crystal  space group  system  functional  remark  result
model of the native oxide film on cobalt, wurtzite CoO(0001) with bridging OH at a surface density of 5.7 nm⁻²  -  tetraisopropoxohafnium adsorbed, 1.40 nm² supercell  HSE06-D3(BJ)//r²SCAN+rVV10  not checked against measurements; includes a rearrangement of the surface  non-dissociative adsorption energy (negative if bound) -2.81 eV
gas-phase reaction CH3C(O)OH + cyclo[OSiH2OSiH2OSiH2] → CH3C(O)OSiH2OSiH2OSiH2OH  -  second reactant: a molecular model of a siloxane ring of three Si; surface modeled: silica  transition-state theory with Eckart tunneling on ωB97M-V//ωB97X-D3(BJ)  not checked against measurements  high-pressure-limit log₁₀(reaction efficiency per collision) at 100 °C -13.1; high-pressure-limit log₁₀(reaction efficiency per collision) at 200 °C -11.6; high-pressure-limit log₁₀(reaction efficiency per collision) at 300 °C -10.5; high-pressure-limit log₁₀(reaction efficiency per collision) at 400 °C -9.7
C  Fd-3m, no. 227  C-site Sn at the (111) ISF, net charge 0 e  HSE06 on r²SCAN geometries (VASP)  not checked against measurements  ΔE_seg (site adjacent to the fault plane, nearest position, negative = segregation favored) -0.833 eV
alpha-Al2O3  -  Au interstitial (Au_i), N↑ − N↓ equivalent to 0 μB at q = +1 and 1 μB at q = 0, higher-lying local minimum at q = +1  DD-r²SCAN  one charge is never the lowest (negative U); such barriers missed their lab check, and real ones can be far lower  non-radiative electron-capture barrier by Marcus theory, starting from charge state +1 0.57 eV
AlP  F-43m, no. 216  Al-site As at the (111) ISF, net charge 0 e  r²SCAN (VASP)  -  relaxation volume far from the fault 7.4 Å³
amorphous In-Ga-Zn oxide (In:Ga:Zn = 1:3:2)  -  Zn atom (bonded to 5 O at 1.92 to 2.24 Å), defect-free, quenched sample 3  HSE06 on r²SCAN geometries  such values missed their lab check; a learned potential made the glass  C_Q (e²qQ/h) of ⁶⁷Zn 9.6 MHz
clean Ru(0001) surface  -  C atom (in C14H16Ru; bonded to 2 H and 2 C; one of 2 alike) of reacted Ru(EtCp)2 (split into C14H16Ru (on Ru) and 2 × H (on Ru)), areal coverage of 0.99 per square nanometer  r²SCAN ΔSCF on r²SCAN+rVV10 geometries  its lab check passed, but had no case like this; other products may be lower; the hole is probably overscreened in this small cell; a charge-transfer final state, so the main line may lie higher  C 1s binding energy (referenced to the Fermi level, calibrated to one measured line) 285.67 eV
ZnF2(110) with one added ZnF2 unit  -  added Zn atom (originally bonded to 5 F) carrying 2 Cl (the surface has 2 F fewer), 1.65 nm² cell  r²SCAN+rVV10  -  Bader charge of the Zn atom 1.33 e; combined Bader charge of the ligands -1.16 e; outward relaxation of the Zn atom 0.12 Å; shortest Zn–surface bond length 2.08 Å; number of unbroken bonds between the Zn atom and the surface 3